Calculated properties

[r2SCAN molecular dynamics] initially bare Al(110), then modified (added F: 26.7 per nm²), recoil ejection of F from the surface, kick along the outward normal to the F atom, which has 2 F-Al bonds to the surface and is outermost, 0.90 nm² cell at 0 K (remark: this method missed its lab check on differences between elements' cohesive energies; the fragment may still share charge with the slab where its flight was stopped): minimum recoil energy for ejection = 9.02 eV, ratio of threshold recoil energy to frozen-atom removal energy = 1.15
[GGA-PBEsol] intergranular hydrogen diffusion along the Σ3(112)[11̄0] symmetrical tilt boundary in fcc copper (remark: the same calculation in r2SCAN missed its lab check): interstitial H migration energy along [11̄0] = 0.18 eV, interstitial H migration energy along [111̄] = 0.49 eV
[HSE] near-interfacial V_O in an amorphous ZrO₂/SiO₂ bilayer, both layers amorphous, 1.3 Å inside amorphous ZrO₂ from interface 2, site with 3 bonds to Zr, E_F set at E_V of amorphous ZrO₂, exchange with O₂ molecules (remark: one site in one model; not checked against measurements): ΔE_f, charge state +1 = 1.60 eV, ΔE_f, charge state 0 = 5.40 eV
[r²SCAN] wurtzite gallium(III) nitride, boron atom occupying a gallium lattice site next to a lithium interstitial, charge +1, Cs symmetry, local vibrational mode: the highest of 9: fraction of the mode's kinetic energy localized on the defect's B atom = 0.63, normalized kinetic energy distribution (KED) weight in the mode for a neighboring N atom 1.58 Å away from the defect's B = 0.15, normalized kinetic energy distribution (KED) weight in the mode for a neighboring N atom 1.79 Å away from the defect's B = 0.06, fraction of the mode's kinetic energy localized on the defect's Li atom = 0.03, normalized kinetic energy distribution (KED) weight in the mode for a neighboring N atom 1.69 Å away from the defect's B = 0.03, normalized kinetic energy distribution (KED) weight in the mode for a neighboring N atom 1.67 Å away from the defect's B = 0.03
[HISS] corundum (aluminium oxide), tellurium atom occupying an oxygen lattice site, μ_tot(q = +1) = 1 μB, μ_tot(q = 0) = 0 μB (remark: from an extrapolated curve; such barriers missed their lab check, and real ones can be far lower): classical h⁺ capture barrier (CCD curve crossing, q_initial = 0) = 2.11 eV
[transition-state theory on r2SCAN+rVV10] amorphous As2Se3, reaction Se-Se + HCl → Se-Cl + H-Se of one molecule with one Se-Se bond, at one 2.35 Å bond picked for a low transition state and for a low product, with the attacked Se bonded to 1 Se and 1 As, and the leaving Se to 1 Se and 1 As at an angle of 92° to the bond (remark: not checked against measurements; a learned potential made the glass; the highest of 2 saddles; no tunnelling or back reaction): log10 of the pre-exponential factor in s⁻¹ at 900 °C, including the zero-point contribution = 12.1
[HSE06-D3(BJ)//r2SCAN+rVV10] MnCl₂(101̄4), reaction Mn* + Cl* + HNMe2(g) → Mn(NMe2)* + HCl(g) at a top Mn atom (originally bonded to 5 Cl), surface unit cell of 1.58 nm² (remark: not checked against measurements): reaction energy for uptake of the ligand = 1.06 eV
[r2SCAN+rVV10] bare Ge(100) in the p(2×2) buckled-dimer reconstruction, Ga atom (bonded to 3 C, and to Ge of the surface) of intact adsorbed GaMe3, surface coverage 0.78 nm⁻² (remark: at best metastable, as a reacted form is lower): shortest Ga–C bond length = 1.97 angstrom, longest Ga–C bond length = 1.99 angstrom, adsorbate–surface Ga–Ge bond length = 2.67 angstrom, height above the topmost non-hydrogen atom of the adsorbate-free surface = 2.1 angstrom
[PW6B95-D3(BJ)//ωB97X-D3(BJ)] gas-phase reaction Ru(EtCp)(dmpd) + SiH(NH2)3 → RuH(EtCp) + Si(NH2)3(CH(C(CH2)(CH3))2), second reactant: a molecular model of a hydride on nitride; surface modeled: silicon nitride; dmpd: 2,4-dimethylpentadienyl (remark: not checked against measurements): 298 K reaction enthalpy = 292.8 kJ mol⁻¹
[binary-encounter-Bethe (BEB) theory on G0W0 levels//ωB97X-D3(BJ)] gaseous RuF2(NH2), name: amidodifluororuthenium (remark: not checked against measurements; a ground state's spin is unsure): total cross section for ionization by electron impact at 70 eV = 10.6 Å², total cross section for ionization by electron impact at 100 eV = 10.9 Å², total cross section for ionization by electron impact at 200 eV = 9.42 Å², total cross section for ionization by electron impact at 500 eV = 5.95 Å², total cross section for ionization by electron impact at 1000 eV = 3.72 Å²
[r2SCAN+rVV10//rev-vdW-DF2] reaction ScCp2Cl* → Sc(cyclo[CCHCHCHCH])CpCl* + H* on Al/Sc-terminated Al3Sc(111) precovered with 2.5 (Cp) per nm², 2.03 nm² surface supercell (remark: the same calculation in rev-vdW-DF2 missed its lab check on clean surfaces' barriers; an adsorbed state may be short-lived; the surface itself rearranges): activation energy from the adsorbed reactant = 1.18 eV
[r2SCAN+rVV10] h-BN-like ZnO with 25% Cd substitution on the cation sublattice, layers constrained to be planar, film constrained in plane to the (0001) net of the wurtzite phase, equibiaxial strain 0%, alloy modeled by one Zn₃₆Cd₁₂O₄₈ SQS: mean Bader net atomic charge on zinc = 1.30 e, mean Bader net atomic charge on cadmium = 1.23 e, mean Bader net atomic charge on oxygen = -1.28 e